Computed values

| crystal | space group | method | B_0 [GPa] |
|---|---|---|---|
| NdTm3S6 | P21/m | DFT-r2SCAN | 87 |